Q: What does r²SCAN give for the YAl₄N₅ (100) surface (C2/m, No. 12) (film thickness 17.4 Å)?
A: The surface energy is 2.79 J/m2.

Task: estimate the LAK result for AgPS₃ (C2/m, No. 12).
Answer: theoretical smallest direct gap 1.998 eV

Task: estimate the LDA result for the (010) surface of brookite (TiO₂) (film thickness 4.6 Å).
Answer: ionization energy 8.45 eV
Measurements on TiO2 (anatase, I41/amd) find an ionisation energy of 7.3 eV (valence band maximum relative to vacuum).

Q: What does PW91 give for In₂CrO₆ (P3̄1m, No. 162)?
A: The volume is 11.7 Å³/atom.